Simulation summary

crystal, case, theory, remark, "vacuum level shift relative to the unmodified surface, referenced to the electrostatic potential deep in the slab [eV]"
"HF/hydroxylated Y₂O₃(111) (bixbyite, 1.0 HF per nm² adsorbed on a surface with 3.1 bridging OH per nm²)", in-plane supercell area: 1.94 nm2, rev-vdW-DF2//r2SCAN+rVV10, "a rebuilt layer, which a real surface needn't reach", -0.12
"α-quartz SiO₂(0001) slab with 9.7 F per nm², in which 4.2 O per nm² had each been exchanged for 2 F", in-plane supercell area: 1.44 nm2, HSE06//r2SCAN+rVV10, -, 0.03
"diamond(100)-(2×1), with one H on each dimer atom, after replacing 1.0 H per nm² by Br", 1.01 nm² cell, RPBE//r2SCAN+rVV10, r2SCAN+rVV10 missed its lab check on level shifts, 0.45
"GaN(101̄0) with 6.1 × 10¹⁴ NH₂ cm⁻² replaced by F, starting from one NH₂ per top Ga and one H per top N", in-plane supercell area: 0.99 nm2, r2SCAN+rVV10, -, 2.62
"AlN(10-10), with one F on each top Al and one H on each top N, after replacing 3.2 N per nm² by 3 F each", 0.93 nm² cell, r2SCAN+rVV10, "a rebuilt layer, which a real surface needn't reach", 0.94
previously adsorbate-free (111) face of Cu₂O loaded with 4.8 HCl per square nanometer, in-plane supercell area: 1.24 nm2, r2SCAN+rVV10, "a rebuilt layer, which a real surface needn't reach", 0.85
bare m-ZrO₂(001) in a rearranged geometry after 1:2 exchange of oxygen for fluorine at 2.8 O sites/nm², in-plane supercell area: 1.07 nm2, HSE06//r2SCAN+rVV10, -, 0.03
"initially bare tetragonal SrTiO3(001), SrO-ended, after replacing 7.4 O per nm² by S", in-plane supercell area: 1.21 nm2, HSE06//r2SCAN+rVV10, "a rebuilt layer, which a real surface needn't reach", 3.01
"I adsorbed on clean Si(100)-p(2×2) with tilted dimers, 13.5 atoms/nm²", in-plane supercell area: 1.18 nm2, HSE06//r2SCAN+rVV10, "a rebuilt layer, which a real surface needn't reach; r2SCAN+rVV10 missed its lab check on level shifts", 0.72
"H-passivated Ge(110) slab, one H per top Ge atom, with 4.4 HCl per square nanometre adsorbed on it", in-plane supercell area: 1.36 nm2, RPBE//r2SCAN+rVV10, "a rebuilt layer, which a real surface needn't reach; r2SCAN+rVV10 missed its lab check on level shifts", 0.96
"initially bare α-Al2O3(1-102), after replacing 0.8 O per nm² by 2 Br each", 1.22 nm² cell, r2SCAN+rVV10, -, 0.90
"a rearranged form of bare β-Si3N4(0001), after adsorbing 9.3 Cl per nm²", 1.50 nm² cell, rev-vdW-DF2//r2SCAN+rVV10, "a rebuilt layer, which a real surface needn't reach", 0.40